DFT results

When the recoil ejection of OH from the surface of α-cristobalite SiO2(101) with 4.9 F per nm², after adding 0.6 HF per nm² (kick along the outward normal to the group OH as a whole, which has 1 O-Si bond to the surface and whose O lies 0.61 Å below the highest atom, 1.63 nm² cell at 0 K) is calculated with r2SCAN (remark: not checked against measurements), the energy required to fully detach neutral OH without re-optimisation of either fragment is 5.98 eV.
We ran r2SCAN+rVV10 on r2SCAN geometries on the recoil ejection of Zn from the surface of amorphous InGaZnO4 bearing OH, reconstructed and then loaded with 3.4 HF per square nanometre (kick along the outward normal to the Zn atom, which has 3 Zn-O and 1 Zn-F bonds to the surface and lies 1.29 Å below the highest atom, 1.16 nm² cell at 0 K) (remark: not checked against measurements; a learned potential made the glass) and found that its neutral Zn removal energy at frozen geometry is 9.02 eV.